| Formula | Symmetry | Case | Method | Result |
|---|---|---|---|---|
| Nb3SnS8 | P-3m1, No. 164 | - | r2SCAN+rVV10 | mean density of states in a window of roughly ±0.4 eV centred on E_F 0.449 states/eV per atom |
| WPtMo2S8 | P-6m2, No. 187 | - | r2SCAN+D3(BJ)-ATM | mean density of states in a window of roughly ±0.4 eV centred on E_F 0.213 states/eV per atom |
| Sc3HfAl8 | P3m1, No. 156 | - | hybrid DFT (HSE06) | mean density of states in a window of roughly ±0.4 eV centred on E_F 0.407 states/eV per atom |
| MgCdSc8Zr2 | I4/mmm | -0.8% biaxial strain in the (110) plane | r2SCAN+D3(BJ) | mean density of states in a window of roughly ±0.4 eV centred on E_F 1.286 states/eV per atom; strain-induced change in total energy 1.169 meV atom⁻¹; ⟨σ_∥⟩ (tension positive) -1.080 GPa |